DFT results

formula, symmetry, case, functional, remark, computed band gap [eV], experiment
IrCu4Al7, Cmm2, at 16 GPa, SCAN, -, 0.0, -
LiS, P63/mmc, "+4.5% biaxial strain in the (0001) plane, other dimensions held", MS-PBEl, -, 1.9, -
rhombohedral SrPb2Br6, R-3m, at the lattice parameters of CaPb2Br6, HSE06 hybrid DFT, -, 3.5, -
Y3InTe6, R3m, on the lattice of Bi3InTe6, rev-vdW-DF2, -, 0.2, -
SiCl4, I-43m, -, DD-r2SCANH, -, 10.2, -
monoclinic In2Al2BP5, Cm, -, evGW0@r2SCAN, -, 1.5, -
tetragonal caesium lead bromide, P4/mbm, -1% axial strain in the [100] direction, DFT (PBEsol), -, 1.6, -
SnMoS4, -, "sheet, +1.6% biaxial strain in its plane", HSE12s, -, 0.2, -
monoclinic HgPbSSe, P2/m, at p = 6 GPa, r2SCAN meta-GGA, -, 0.0, -
MgLa2SiSe6, R-3, -, HSE06 hybrid DFT, -, 1.3, -
cubic Y3PbC, Pm-3m, +1.6% equibiaxial strain in (110), TM, -, 0.0, -
monoclinic YSc4GaN6, P2/m, +3% axial strain in the [100] direction, DFT (PBEsol), -, 0.2, -
monoclinic XeC2O4F2, C2/m, -, DD-RSH-CAM, -, 8.2, -
triclinic C10H12Sb2O4, P-1, -, r2SCAN+D4, -, 3.9, -
tetragonal LaMnRuP2, I-4m2, -, HSE06 hybrid DFT, -, 0.0, -
hexagonal Sc3RuIr2Al3, P-62m, -1.2% axial strain in the [0001] direction, vdW-DF3-opt1, -, 0.0, -
tetragonal Mg3MnN2O, P4/mmm, -, DFT (PBEsol), -, 0.0, -
orthorhombic CuGa2Te4, Ama2, -, HSE06 hybrid DFT, -, 0.0, -
monoclinic Mo4Ru6CoNi, Cm, +1.5% axial strain in the [001] direction, HISS, -, 0.0, -
monoclinic FeNb2S6, Cm, -0.8% axial strain in the [010] direction, HSE06+D3, -, 1.8, -
tetragonal YbMn2Ga2, I4/mmm, -, r2SCAN meta-GGA, not the ground state; 4f levels left out, 0.0, -
GeSi5, P-3m1, -, HSE06 hybrid DFT, -, 0.9, -
tetragonal CeIrSn3, I4mm, at the lattice parameters of CeIrGe3, DFT-LDA, -, 0.0, -
hexagonal europium, P63/mmc, -, HSE12s, -, 0.0, "Eu (phase not stated): band gap 0 eV (metallic, no gap)"